SevenNet-0 (machine-learned potential) run on Ag3AsO3 in R3c, +1% biaxial strain in the (0001) plane finished: E_strain = 0.700 meV per atom, mean biaxial stress (tension positive) = 0.763 GPa
DFT (PBE) run on K2BiSbO6 in R3, -4.5% biaxial strain in the (10-10) plane, other dimensions held finished: E_strain = 32.38 meV per atom, mean biaxial stress (tension positive) = -7.205 GPa
PET-MAD-S 1.6 (machine-learned potential) run on LaYAl2O6 in I-42m, -1.2% uniaxial strain along [100] finished: E_strain = 1.549 meV per atom, σ_uniaxial (tensile > 0) = -3.942 GPa
MACE-MPA-0 (machine-learned potential) run on Hf3V2N5 in R-3m, +2% uniaxial strain along [0001] finished: E_strain = 3.181 meV per atom, σ_uniaxial (tensile > 0) = 4.656 GPa
DFT (PBE) run on Al2PAs in P3m1, +3.6% biaxial strain in the (0001) plane, other dimensions held finished: E_strain = 30.51 meV per atom, mean biaxial stress (tension positive) = 5.715 GPa
MACE-MPA-0 (machine-learned potential) run on PtPdNi2Ge4 in Pm, -3% uniaxial strain along [001], other dimensions held finished: E_strain = 7.034 meV per atom, σ_uniaxial (tensile > 0) = -5.058 GPa
PET-MAD-S 1.6 (machine-learned potential) run on ZrNbRu2Si2 in Pm, +2% uniaxial strain along [100] finished: E_strain = 4.557 meV per atom, σ_uniaxial (tensile > 0) = 4.784 GPa
PET-OMAD-S (machine-learned potential) run on Fe in Fm-3m, +1.6% biaxial strain in the (001) plane, other dimensions held finished: E_strain = 10.02 meV per atom, mean biaxial stress (tension positive) = 9.874 GPa